Computed values

Task: estimate the GGA-PBEsol result for Sc2Hf5ZrN2 (space group Amm2).
Answer: unit-cell edge length a 9.502 Å, length of lattice vector b 3.165 Å, c-axis lattice parameter 11.98 Å, ρ_calc 10.15 g/cc, mean nearest-neighbour distance 2.352 Å and shortest bond length from Hf to its first coordination sphere 2.166 Å

Q: What does GGA-PBEsol give for ScAgSTe (space group Pmm2) (remark: doubtful: the gap is so narrow that the bands may be crossed or inverted)?
A: The theoretical band-gap energy is 0.06 eV.